{"compound": "a-SiO₂ (4.1 OH/nm²)", "system": "reaction O-H* + Ir(MeCp)(chd) → O-Ir(MeCp)(chd·H)* (Ir(MeCp)(chd) = (1,3-cyclohexadiene)(methylcyclopentadienyl)iridium) at a full inhibitor layer of (dimethylamino)trimethylsilane (bound by SiMe3(NMe2) + H* → SiC3H9* + C2H7N; 2.8 per nm²), surface cell area 1.45 nm², p = 10 Pa", "method": "transition-state theory on optB88-vdW//r2SCAN+rVV10", "remark": "not checked against measurements; from a constrained structure, not a true saddle; one patch of a glass that a learned potential made; the slab has a lower form; with estimated vibrations", "log10(k/s⁻¹) from the adsorbed state at 250 °C": -39.8}
{"compound": "clean Cu(111) surface", "system": "reaction Ru(EtCp)2 → Ru(EtCp)* + EtCp* (Ru(EtCp)2 = bis(ethylcyclopentadienyl)ruthenium) at a full inhibitor layer of 1,2,4-triazole (bound by triazole → C2H2N3* + ½ H2; 5.4 per nm²), surface cell area 1.48 nm², p = 10 Pa", "method": "transition-state theory on rev-vdW-DF2//r2SCAN+rVV10", "remark": "not checked against measurements; a lower path may exist; from a constrained structure, not a true saddle; the inhibitors move aside, over an unknown barrier; with estimated vibrations", "log10(k/s⁻¹) from the adsorbed state at 250 °C": -42.5}
{"compound": "a-HfO₂ (6.7 OH/nm²)", "system": "reaction Mo(NMe2)4 → Mo(NMe2)3* + NMe2* (Mo(NMe2)4 = tetrakis(dimethylamido)molybdenum), surface cell area 1.19 nm², p = 10 Pa", "method": "transition-state theory on rev-vdW-DF2//r2SCAN+rVV10", "remark": "this method missed its lab check on sticking probabilities; a lower path may exist; a spin crossing wasn't calculated; a structure isn't fully relaxed; crowded by its periodic images; one patch of a glass that a learned potential made; other bonds change too; the path was followed in a higher electronic state; with estimated vibrations", "log10(k/s⁻¹) from the adsorbed state at 250 °C": 0.1}
{"compound": "clean W(110) surface", "system": "reaction MoO2(acac)2 → MoO(acac)2* + O* (MoO2(acac)2 = bis(acetylacetonato)dioxomolybdenum) at a full inhibitor layer of butanethiol (bound by BuSH → C4H9S* + ½ H2; 6.1 per nm²), less one molecule per cell,, surface cell area 1.48 nm², p = 10 Pa", "method": "transition-state theory on rev-vdW-DF2//r2SCAN+rVV10", "remark": "not checked against measurements; from a constrained structure, not a true saddle; the inhibitors move aside, over an unknown barrier; the reference layer relaxed to a lower form; the top may be a constrained point on the way into the layer; with estimated vibrations", "log10(k/s⁻¹) from the adsorbed state at 250 °C": -22.5}
{"compound": "bare TiN(100)", "system": "reaction [C4H9S]* + MoO2(acac)2 → acac* + [C4H9S]MoO2(acac) (MoO2(acac)2 = bis(acetylacetonato)dioxomolybdenum) at a full inhibitor layer of butanethiol (bound by BuSH → C4H9S* + ½ H2; 5.6 per nm²), 1.78 nm² cell, gas at 10 Pa", "method": "transition-state theory on optB88-vdW//r2SCAN+rVV10", "remark": "not checked against measurements; from a constrained structure, not a true saddle; its electronic state is in doubt; the reference layer relaxed to a lower form; with estimated vibrations", "log10(k/s⁻¹) from the adsorbed state at 250 °C": -55.4}